Computed values

bare Ir(111), reaction HfCl4 → HfCl3* + Cl* at a full inhibitor layer of (dimethylamino)trimethylsilane (bound by SiMe3(NMe2) → SiC5H14N* + ½ H2; 1.9 per nm²), less one molecule per cell,, 1.59 nm² cell | r2SCAN+rVV10 | reacting Hf···Cl separation at the transition state: 3.39 angstrom | reacting Cl···Ir separation at the transition state: 2.36 angstrom
m-HfO$_{2}$($\bar{1}$11) with surface hydroxyls present as bridging OH (2.3 nm⁻²) and terminal OH (2.3 nm⁻²), reaction O-H* + MoF6 → O-MoF5* + HF (with that O pulled off the surface), 1.31 nm² cell | r2SCAN+rVV10 (remark: not checked against measurements; the gaseous product is hardly bound there) | reaction energy to the adsorbed products, relative to the separated reactants: -2.29 eV
amorphous SiO$_{2}$ with 4.1×10¹⁴ OH/cm², reaction O-H* + Ni(dmap)2 → O-Ni(dmap)* + Hdmap (Ni(dmap)2 = bis(1-dimethylamino-2-propoxo)nickel), 1.45 nm² cell | r2SCAN+rVV10 (remark: a structure isn't fully relaxed; an unconfirmed saddle; its electronic state is in doubt; one patch of a glass that a learned potential made; the slab has a lower form) | transition-state Bader charge of the reacting H atom: 0.66 e | transition-state Bader charge of the reacting Ni atom: 1.05 e | transition-state Bader charge of the reacting N atom: -1.05 e
Cu2O(100) with 5.6 bridging OH per nm² (a model of copper's native oxide), carrying the product of O-H* + RuCpEt(CO)2 → O-RuEt(CO)2* + CpH, reaction RuEt(CO)2* + H2 → RuH(CO)2* + C2H6, 1.43 nm² cell | r2SCAN+rVV10 (remark: the precursor's own reaction is doubtful) | transition-state Bader charge of the reacting Ru atom: 0.89 e | transition-state Bader charge of the reacting C atom: -0.14 e
bare Cu(111), reaction Mn(iPr-amd)2 → C16H33MnN4* + H* (by C-H scission; Mn(iPr-amd)2 = bis(N,N'-diisopropylacetamidinato)manganese), 1.48 nm² cell, gas at 10 Pa | transition-state theory on r2SCAN+rVV10 (remark: this method missed its lab check on sticking probabilities; crowded by its periodic images; the adsorbed molecule has a nearly broken bond; with estimated vibrations) | Arrhenius activation energy for reaction from the adsorbed state (250 °C): 1.01 eV | log10(A / s⁻¹) for the reaction from the adsorbed state at 250 °C: 15.1 | log10 of the rate constant from the adsorbed state in s⁻¹ at 250 °C: 5.4
bare TiN(100) versus amorphous HfO2 with 6.7 OH per nm², initial uptake of (cyclopentadienyl)tris(dimethylamido)zirconium with no inhibitor, precursor at 10 Pa | transition-state theory on optB88-vdW//r2SCAN+rVV10 (no better than guessing on published processes) (remark: r2SCAN+rVV10 missed its lab check on sticking probabilities; first steps on ideal surfaces, not a film's selectivity; one patch of a glass that a learned potential made; this approach missed its lab check on selectivity; uptake on HfO2 may be too high; uptake on TiN(100) may be too high) | decades of uptake selectivity, TiN(100) over HfO$_{2}$, at 150 °C: 0.0 | decades of uptake selectivity, TiN(100) over HfO$_{2}$, at 250 °C: 0.0 | decades of uptake selectivity, TiN(100) over HfO$_{2}$, at 350 °C: -1.2
wurtzite CoO(0001) with 5.7 bridging OH per nm² (a model of cobalt's native oxide), reaction C4H12NOSi* + H* → C4H13NOSi at a full inhibitor layer of bis(dimethylamino)dimethylsilane (bound by SiMe2(NMe2)2 + H* → SiC4H12N* + C2H7N; 2.8 per nm²), 1.40 nm² cell | transition-state theory on rev-vdW-DF2//r2SCAN+rVV10 (remark: r2SCAN+rVV10 missed its lab check on layers' densities and losses; the saddle may be that of another motion; this method nearly closes the oxide's gap) | Arrhenius E$_{a}$,fwd at 250 °C: 1.26 eV | log10 of the forward reaction rate constant in s⁻¹, T = 250 °C: 1.7 | log k$_{b}$ (base 10, backward reaction, s⁻¹) at 250 °C: 11.0
a-Al$_{2}$O$_{3}$ surface covered with fluorine at 7.2 atoms/nm², reaction HfCl4 → HfCl3* + Cl* at a full inhibitor layer of (dimethylamino)trimethylsilane (bound by SiMe3(NMe2) → SiMe3(NMe2)*; 0.9 per nm²), 1.11 nm² cell, gas at 10 Pa | transition-state theory on optB88-vdW//r2SCAN+rVV10 (remark: not checked against measurements; from a constrained structure, not a true saddle; one patch of a glass that a learned potential made; the product can fall back, so it assumes a further step that takes 1 s; the slab has a lower form; with estimated vibrations) | log10 of the net turnover frequency in s⁻¹ at 150 °C, neglecting competing reactions: -1.5 | log10 of the net turnover frequency in s⁻¹ at 250 °C, neglecting competing reactions: -1.9 | log10 of the net turnover frequency in s⁻¹ at 350 °C, neglecting competing reactions: -3.8
clean W(110) surface, reaction Ta(NtBu)(NMe2)3 → C10H26N4Ta* + H* (by C-H scission; Ta(NtBu)(NMe2)3 = (tert-butylimido)tris(dimethylamido)tantalum) at a full inhibitor layer of aniline (bound by aniline → C6H6N* + ½ H2; 2.7 per nm²), 1.48 nm² cell, gas at 10 Pa | transition-state theory on optB88-vdW//r2SCAN+rVV10 (remark: not checked against measurements; a product has no bond to the surface, and might desorb; an unconfirmed saddle; assumes that the H is carried off; the inhibitors move aside, over an unknown barrier; with estimated vibrations) | log10 of the net turnover frequency in s⁻¹ at 150 °C, neglecting competing reactions: -6.0 | log10 of the net turnover frequency in s⁻¹ at 250 °C, neglecting competing reactions: -6.2 | log10 of the net turnover frequency in s⁻¹ at 350 °C, neglecting competing reactions: -6.3
bare TiN(100), bis(ethylcyclopentadienyl)ruthenium adsorbed on a full inhibitor layer of imidazole (bound by imidazole → C3H3N2* + ½ H2; 3.9 per nm²), less one molecule per cell,, 1.78 nm² cell, gas at 10 Pa | transition-state theory on r2SCAN+rVV10 (remark: not checked against measurements; the inhibitors move aside, over an unknown barrier; with estimated vibrations) | log10 of the equilibrium fractional coverage by the intact molecule at 250 °C, ignoring reactions: -0.1
clean Ru(0001) surface, reaction C8H17S* + H2O → OctSH + OH* at a full inhibitor layer of 1-octanethiol (bound by OctSH → C8H17S* + ½ H2; 5.7 per nm²), 1.57 nm² cell, gas at 10 Pa | transition-state theory on optB88-vdW//r2SCAN+rVV10 (remark: r2SCAN+rVV10 missed its lab check on layers' densities and losses) | Arrhenius activation energy for reaction from the adsorbed state (250 °C): 1.70 eV | log10 of the rate constant from the adsorbed state in s⁻¹ at 250 °C: -4.1 | log k$_{b}$ (base 10, backward reaction, s⁻¹) at 250 °C: 12.6 | E$_{A}$ (Arrhenius) for volatile product desorption at 250 °C: 1.33 eV | log10[k$_{des}$(product) (s⁻¹)] at 250 °C: 7.4 | decadic logarithm of the reaction probability per incident molecule at 250 °C: -23.5
clean Co(0001) surface, reaction Ru(acac)2(CO)2 → C12H13O6Ru* + H* (by C-H scission; Ru(acac)2(CO)2 = bis(acetylacetonato)dicarbonylruthenium), 1.47 nm² cell, gas at 10 Pa | transition-state theory on optB88-vdW//r2SCAN+rVV10 (remark: r2SCAN+rVV10 missed its lab check on sticking probabilities; a higher saddle may lie on the way; an unconfirmed saddle; crowded by its periodic images; from a constrained structure, not a true saddle; the adsorbed molecule has a nearly broken bond) | Arrhenius activation energy for reaction from the adsorbed state (250 °C): 0.25 eV | log10 of the rate constant from the adsorbed state in s⁻¹ at 250 °C: 10.6
uncovered Rh(111) compared with a SiOCH surrogate, methylated amorphous SiO$_{2}$ carrying 2.8 Si-bound CH$_{3}$ and 1.4 OH per nm², initial uptake of bis(ethylcyclopentadienyl)ruthenium with no inhibitor, precursor at 10 Pa | transition-state theory on rev-vdW-DF2//r2SCAN+rVV10 (no better than guessing on published processes) (remark: this method missed its lab check on sticking probabilities; first steps on ideal surfaces, not a film's selectivity; one patch of a glass that a learned potential made; the limits are for a further step that takes 1 s or no time; the slab may have a lower form; this approach missed its lab check on selectivity; uptake on Rh(111) may be too high; uptake on SiOCH may be too high) | lower bound on the orders of magnitude by which uptake is faster on Rh(111) than on SiOCH at 150 °C: 19.1 | upper limit of the log10 uptake-rate ratio Rh(111)/SiOCH at 150 °C: 22.0
OH-terminated hexagonal La$_{2}$O$_{3}$(0001) at a coverage of 10.0 OH nm⁻², reaction O-H* + Hf(NMe2)4 → O-Hf(NMe2)3* + HNMe2 (Hf(NMe2)4 = tetrakis(dimethylamido)hafnium) at a full inhibitor layer of aniline (bound by aniline + OH* → C6H6N* + H2O; 3.3 per nm²), less one molecule per cell,, 1.20 nm² cell, gas at 10 Pa | transition-state theory on optB88-vdW//r2SCAN+rVV10 (remark: not checked against measurements; the slab has a lower form; the surface has many forms, and lower ones may exist; with estimated vibrations) | log10 of the rate constant from the adsorbed state in s⁻¹ at 250 °C: -1.9
Si(100)-(2×1), with one H on each dimer atom, carrying the product of Si-H* + Ru(dmpd)2 → Si-Ru(dmpd)* + Hdmpd (with further changes of bonds), H2 adsorbed, 1.18 nm² cell | r2SCAN+rVV10 (remark: not checked against measurements; includes a rearrangement of the surface; the precursor's own reaction is doubtful) | ΔE$_{ads}$ for the molecularly adsorbed state (negative = stable): -0.13 eV
pristine cubic TaN(100), distorted, reaction HfCpCl3 → C5H4Cl3Hf* + H* (by C-H scission, on the surface's metal atoms; HfCpCl3 = trichloro(cyclopentadienyl)hafnium), 1.54 nm² cell, gas at 10 Pa | transition-state theory on rev-vdW-DF2//r2SCAN+rVV10 (remark: this method missed its lab check on sticking probabilities; a structure isn't fully relaxed; its electronic state is in doubt; the ideal slab's distortion is peculiar to this cell; with estimated vibrations) | log k$_{b}$ (base 10, backward reaction, s⁻¹) at 250 °C: -1.2 | decadic logarithm of the reaction probability per incident molecule at 250 °C: 0.0